Simulation summary

We ran r²SCAN+rVV10 on the reaction I(g) → I(surface) on initially bare Nb(110), after adsorbing 13.0 I per nm² (0.92 nm² cell) (remark: this method missed its lab check; a rebuilt layer, which a real surface needn't reach) and found that its mean reaction energy (from zero up to this coverage) is -2.84 eV.
When the reaction NH2(surface) + HBr(g) → Br(surface) + NH3(g) on (0001) surface of GaN, three quarters of its topmost gallium atoms capped by NH$_2$ and the remainder by NH$_3$, after exchanging 5.7 NH$_2$ per square nanometer for bromine (1.05 nm² surface cell) is calculated with r²SCAN+rVV10 (remark: not checked against measurements; a rebuilt layer, which a real surface needn't reach; the polar slab has an unscreened field), the mean reaction energy (from zero up to this coverage) is -0.96 eV and the mean reaction energy (from 2.9 per nm² up to this coverage) is -0.80 eV.
We ran rev-vdW-DF2//r²SCAN+rVV10 on the reaction 1/2 F2(g) → F(surface) on F-covered Rh(111) at a coverage of 16.1 F atoms/nm², starting from the clean surface (0.75 nm² surface cell) (remark: r2SCAN+rVV10 missed its lab check; a rebuilt layer, which a real surface needn't reach; r2SCAN+rVV10's magnetism here may be an artefact) and found that its mean reaction energy (from zero up to this coverage) is -2.18 eV and its mean reaction energy (from 12.1 per nm² up to this coverage) is -1.79 eV.
When the reaction HCl(g) → HCl(surface, split or whole) on Si(111), with one H on each top Si atom, after adsorbing 2.6 HCl per nm² (1.15 nm² cell) is calculated with RPBE//r²SCAN+rVV10 (remark: r2SCAN+rVV10 missed its lab check on metals; a rebuilt layer, which a real surface needn't reach), the mean reaction energy (from zero up to this coverage) is -0.26 eV and the mean reaction energy (from 1.7 per nm² up to this coverage) is -0.59 eV.
When the reaction 1/2 O2(g) → O(surface) on O-covered Ir(111) at a coverage of 5.2 O atoms/nm², starting from the clean surface (0.76 nm² surface cell) is calculated with rev-vdW-DF2//r²SCAN+rVV10 (remark: r2SCAN+rVV10 missed its lab check), the mean reaction energy (from zero up to this coverage) is -1.82 eV and the mean reaction energy (from 3.9 per nm² up to this coverage) is -1.68 eV.
We ran RPBE//r²SCAN+rVV10 on the reaction 1/2 Cl2(g) → Cl(surface) on clean InP(110) surface after uptake of 12.2 Cl atoms/nm² (1.47 nm² surface cell) (remark: r2SCAN+rVV10 missed its lab check on metals; a rebuilt layer, which a real surface needn't reach) and found that its mean reaction energy (from 10.9 per nm² up to this coverage) is -0.73 eV.